## ordered CdS0.2Te0.8(11-20) (R3m), 6.9 Å film
PBE+D3 results
calculated Eg (direct): 1.519 eV

## TiTaCN (R3m)
PBEsol results
N(E) within ~0.2 eV of EF: 0.327 states/eV per atom
average band velocity magnitude at EF: 6.820 10⁵ m/s

## Ta2Nb2C3 (R3m), neutral C vacancy (V(C)) (site 3 of 3), 28-atom cell
PBE results
N(E) within ~0.4 eV of EF: 0.384 states/eV per atom

## Pt7PdGeSi7 (Pm), neutral Pt vacancy (V(Pt)) (site 1 of 7), 32-atom cell
PBEsol results
average outward movement of the atoms coordinating the defect site: -0.112 Å
greatest distance moved by any host atom: 0.364 Å